DFT results

Q: What does r2SCAN+rVV10 give for the band of the bend of OH bonded to Hf (one mode per cell) at the reacting site before the step O-H* + SiMe3(NMe2) → O-SiMe3* + HNMe2 on hydroxylated m-HfO$_2$($\bar{1}$11) with 2.3 terminal and 2.3 bridging OH groups per nm² (slab model with a cell area of 1.3 nm²)?
A: The share of the assigned vibration in the band is 78 %.

Q: What does r2SCAN+rVV10 give for the band of the bend of OH bonded to Hf and Si (one mode per cell) at the reacting site after the step O-HfCl3* + H2O → O-HfCl2(OH)* + HCl (earlier: HfCl4 binds at O-H and loses Cl as HCl) on SiO$_2$(101) (α-cristobalite, 4.9 single silanols/nm²) (slab model with a cell area of 1.6 nm²) (remark: the product may have lower forms)?
A: The share of the assigned vibration in the band is 69 %.

Q: What does r2SCAN+rVV10 give for the band of the twist of CH2 bonded to C and N (3 modes per cell) at the reacting site after the step Si-H* + Hf(NEtMe)4 → Si-Hf(NEtMe)3* + HNEtMe on hydrogen-terminated silicon (111) with one hydrogen atom on every surface atom (slab model with a cell area of 1.2 nm²) (remark: the product may have lower forms)?
A: The share of the assigned vibration in the band is 60 %.

Task: estimate the r2SCAN+rVV10 result for the band of the rock of CH3 bonded to C (mixed with the rock of CH3 bonded to N; rock of CH2 bonded to C and N; the highest in wavenumber of 4 such; 2 modes per cell) at the reacting site after the step Hf(NEtMe)4 → Hf(NEtMe)3* + NEtMe* on bare β-Si3N4(0001) (1.5 nm² cell) (remark: the product may have lower forms).
Answer: share of the assigned vibration in the band 24 %